Calculated properties

| formula | space group | case | method | median mean free path Λ of thermal energy carriers [nm] | median heat-carrier speed [km/s] | τ_median of heat-conducting phonons [ps] |
|---|---|---|---|---|---|---|
| Heusler GaFeCo2 | - | for T = 300 K | DFT (r2SCAN) | 29 | 2.6 | 11 |
| Bi2O6S | C2/c | for T = 300 K | DFT (r2SCAN) | 2.1 | 1.8 | 1.9 |
| AlFeLa2O6 | R-3 | for T = 300 K | r2SCAN+U | 3.2 | 2.6 | 1.8 |
| SrBi2Se4 | R-3m | at 300 K | r2SCAN+rVV10 | 25 | 1.5 | 16 |